* V-Ir-Pd compound VIr2Pd (#40): r2SCAN reflectivity for light of wavelength 450 nm 70 %, reflectivity for light of wavelength 550 nm 68 %, reflectivity for light of wavelength 633 nm 65 %, reflectivity for light of wavelength 650 nm 65 %
* Zr2NiP (zirconium nickel phosphide) (#11): r2SCAN reflectivity for light of wavelength 450 nm 45 %, reflectivity for light of wavelength 550 nm 42 %, reflectivity for light of wavelength 633 nm 46 %, reflectivity for light of wavelength 650 nm 47 %
* Se5Sn6Te (#12): r2SCAN+rVV10 reflectivity for light of wavelength 450 nm 66 %, reflectivity for light of wavelength 550 nm 67 %, reflectivity for light of wavelength 633 nm 63 %, reflectivity for light of wavelength 650 nm 62 %
* Nb-V-Ru compound Nb2VRu (#123): r2SCAN reflectivity for light of wavelength 450 nm 56 %, reflectivity for light of wavelength 550 nm 54 %, reflectivity for light of wavelength 633 nm 59 %, reflectivity for light of wavelength 650 nm 61 %